Computed values

r2SCAN+rVV10 run on stepped (000-1) surface of 4H-SiC (bilayer step height), all other surface sites capped by H, reaction C3H8(g) → CH(CH3)2* + H* (dissociative adsorption) at two neighbouring atoms of a step's edge (bare Si and bare Si), slab model with a 2.62 nm² lateral cell finished: C-Si distance at the transition state (a bond that the reaction forms) = 2.31 Å, H-Si distance at the transition state (a bond that the reaction forms) = 2.03 Å, C-H distance at the transition state (a bond that the reaction breaks) = 1.32 Å, lower bound on the transition state's imaginary frequency = 914 cm-1
r2SCAN+rVV10 run on Si(100)-(2×1), with one H on each dimer atom, reaction hexyne → C6H10* (in which the surface's Si-Si bond parts; hexyne = 3-hexyne), 1.18 nm² cell finished: C-Si distance at the transition state (a bond that the reaction forms, shorter of two) = 2.11 Å, C-Si distance at the transition state (a bond that the reaction forms, longer of two) = 2.82 Å, Si-Si distance at the transition state (a bond that the reaction breaks) = 2.98 Å, lower bound on the transition state's imaginary frequency = 125 cm-1